At the DFT (LDA) level, BeInAlSe2S2 (space group C2) shows an electron effective mass of 0.22 electron masses.

At the r²SCAN+SOC level, CeCoGe3 (space group I4mm) (+1% uniaxial strain along [100]) shows a density of states within about 0.2 eV of the Fermi level of 1.205 states/eV per atom, an energy relative to the unstrained cell of 0.880 meV/atom and a uniaxial stress, positive in tension of 1.539 GPa.

According to DFT-PBEsol, CsRbLi2Te2 (space group P4mm) has a hole mass (harmonic mean over directions) of 0.704 m_e, a shear modulus (Hill average) of 10.08 GPa, a Young's modulus (Hill average) of 25.48 GPa, an elastic constant C11 of 35.69 GPa and an elastic constant C12 of 8.50 GPa.

According to TM, NbAu4 (space group I4/m) (-2.4% uniaxial strain along [001]) has a density of states within about 0.2 eV of the Fermi level of 1.004 states/eV per atom, an energy relative to the unstrained cell of 2.022 meV/atom and a uniaxial stress, positive in tension of -1.149 GPa.